Computed values

ZnSnO2 (P4mm, no. 99), on the lattice of CdSnO2 by r2SCAN+rVV10 -> electron effective mass m* 0.34 m0
ordered Sn0.3Ge0.3Si0.4 (Imm2, no. 44), +1.5% uniaxial strain along [010], other dimensions held by r2SCAN+rVV10 -> mean density of states in a window of roughly ±0.2 eV centred on E_F 0.079 states/eV per atom
Co2NiIn (I4/mmm), -1.2% biaxial strain in the (001) plane by PBE -> magnetic moment per atom 0.83 μ_B/atom
KNiS6I (P312) by PBEsol -> mean density of states in a window of roughly ±0.2 eV centred on E_F 0.598 states/eV per atom
Rb4TiPtF12 (P-3m1, no. 164) by HSE06 -> theoretical lowest direct bandgap 4.990 eV
B3 lithium chloride by PBE -> energy relative to the rock-salt phase -19.08 meV per atom
CaCr4S8 (R-3m, no. 166), spins ferromagnetic by LDA -> magnetic moment per atom 0.77 μ_B/atom
BiSbSeTe2, sheet, +3% uniaxial strain along a shortest lattice vector, other dimensions held by PBE -> EA 4.64 eV
Sr2TiMnO6 (P4/mmm, no. 123), at 12 GPa by PBE+U (remark: not the ground state; doubtful) -> mean density of states in a window of roughly ±0.2 eV centred on E_F 0.047 states/eV per atom, spin polarisation near the Fermi level -16.41 %
CrNbS4 (P-6m2, no. 187), +2.4% biaxial strain in the (0001) plane by rVV10 (remark: doubtful) -> a 3.319 angstrom, unit cell dimension c 12.00 angstrom, density ρ 3.962 g/cm3, nearest-neighbor distance averaged over all atoms 2.438 angstrom, d_min(S–first shell) 2.384 angstrom, longest S–X distance (X = first-shell neighbor) 2.492 angstrom
LuTaO4 (P-4m2) by HSE06+D3(BJ)-ATM -> theoretical lowest direct bandgap 4.340 eV
8H-ZnS (P63mc), +4.5% uniaxial strain along [0001], other dimensions held by r²SCAN -> theoretical energy gap 2.39 eV [lab value: unstrained ZnS (8H, P63mc): band gap 3.83 eV]
Fe5Pt3 (Im-3m, no. 229) by PBEsol -> mean atomic volume 13.3 A^3/atom
SrMgHfPbO6 (Pmm2, no. 25) by PBE -> electron effective mass m* 0.45 m0
ordered Sn0.5Si0.5O2 (F-43m, no. 216), on the lattice of TiSiO4 by PBE0 -> theoretical energy gap 6.41 eV
cubic antiperovskite Fe3ZnC, -0.8% biaxial strain in the (001) plane by PBEsol -> mean density of states in a window of roughly ±0.2 eV centred on E_F 0.685 states/eV per atom, spin polarisation near the Fermi level -69.23 %, maximum local spin moment 1.468 μ_B, strain-induced change in total energy 2.229 meV per atom, avg. in-plane stress (+ = tension) -4.402 GPa
Hf2WMo2C5 (R-3m) by PET-OMat-S (machine-learned potential) -> G_Hill 162.9 GPa, Young's modulus E in the Hill approximation 411.3 GPa, stiffness matrix element C11 490.6 GPa, stiffness matrix element C12 169.6 GPa, stiffness matrix element C13 205.6 GPa, stiffness matrix element C33 456.6 GPa
Mo3ReS8 (P-6m2, no. 187) by LDA -> mean density of states in a window of roughly ±0.4 eV centred on E_F 0.254 states/eV per atom
CdHgZn2S4 (P3m1), -3% biaxial strain in the (0001) plane by PBE -> direction-averaged hole mass m_h (harmonic mean) 0.304 m0, strain-induced change in total energy 14.21 meV per atom, avg. in-plane stress (+ = tension) -3.229 GPa
Sn3Si2 (Cm), -3% biaxial strain in the (001) plane by B3LYP -> theoretical energy gap 0.73 eV
Lu3NTe3 (P-62m) by PBE -> mean atomic volume 27.3 A^3/atom
CoAuSe4 (P2_1/c, no. 14), +2% biaxial strain in the (001) plane by SCAN -> mean density of states in a window of roughly ±0.4 eV centred on E_F 0.476 states/eV per atom
Sc2BiAlO6 (R3), +2% uniaxial strain along [0001] by PBE0 -> theoretical lowest direct bandgap 4.495 eV
ordered Sc0.6Ga0.4N (C2/m, no. 12) by PET-MAD-S 1.6 (machine-learned potential) -> mean atomic volume 10.6 A^3/atom